compound & system & functional & remark & result \\
\hline
wurtzite zinc monoxide & point defect Co(Zn), defect conc. 1E20/cm³, zero charge, 3 unpaired e⁻ & HSE06 (partly with r2SCAN force constants) + T-matrix and Boltzmann transport & the same calculation in r2SCAN missed its lab check; leaves out scattering by the defect's spin or reorientation; the change in the bonds probably reaches beyond the atoms calculated & mean rate of pure mass-difference scattering of phonons by defects at 1.5 THz 0.0083 ns⁻¹; mean rate of pure mass-difference scattering of phonons by defects at 2 THz 0.029 ns⁻¹; mean rate of pure mass-difference scattering of phonons by defects at 3 THz 0.38 ns⁻¹; mean rate of pure mass-difference scattering of phonons by defects at 4 THz 0.82 ns⁻¹ \\
Sc in place of Al paired with a vacancy of N at the 180° domain wall on (21-30) in wurtzite AlN & an IDB* with a kink every 2½ cells, whose step moves those kinks, charge +1, defect at (0.333, 0.667, 0) and (-0.333, 0.333, 0) of the non-polar parent's cell, one defect per 123 Å² of wall & r2SCAN on r2SCAN+rVV10 geometries & not checked against measurements & domain-wall motion barrier without the defect, for the same wall area 1.519 eV \\